Calculated properties

Formula  System  Functional  Remark  Result
a free-standing (011) film of 8 cation layers cut from polar orthorhombic (Pca21) Hf0.5Zr0.5O2  polar axis c, Hf and Zr in alternate planes, with 1 × (O replaced by N on the positive face and O replaced by F on the negative face) per 37 Å² cell  HSE06 on r²SCAN+rVV10 geometries  this method missed its lab check; the k-mesh can miss a band edge  bulk-referenced IP on the positive side of the polarization 7.09 eV; ionisation potential from the bulk valence band maximum at the negatively polarised face 7.22 eV
unsupported r-HfO2(111) film (R3, 5 cation layers)  indexed on a 5.1 × 5.1 × 5.1 Å cell, at +1.5% biaxial strain, bare, faces named by its polarization as cut  one-shot HSE06 on r²SCAN+rVV10 orbitals and geometries  not checked against measurements; the film left that phase as it relaxed, and what it became depends on the search; the k-mesh can miss a band edge  ionization potential (IP) on the positive-polarization side 5.79 eV; IP (P⁻ surface) 7.88 eV; electron affinity of the positive polar surface 1.77 eV; electron affinity of the negative polar surface 3.87 eV; calculated bandgap (counting any surface states) 4.01 eV
a free-standing (100) film of 6 cation layers cut from antipolar orthorhombic (Pbca) ZrO2  indexed on a 10.1 × 5.3 × 5.1 Å cell, 1×2 cell, bare  r²SCAN+rVV10  the same calculation in HSE06 missed its lab check; the k-mesh can miss a band edge  ionisation potential from the bulk valence band maximum averaged over the two faces 7.77 eV
freestanding anatase (I41/amd) TiO2 (112) slab with 6 cation layers  both surfaces substituted, each with 1 × (3 O → 2 N) per 29 Å²  HSE06 on r²SCAN+rVV10 geometries  not checked against measurements; the k-mesh can miss a band edge  ionisation energy (mean of both faces) 7.40 eV; electron affinity E_vac − EC (avg. of both sides) 3.73 eV; calculated bandgap (counting any surface states) 3.67 eV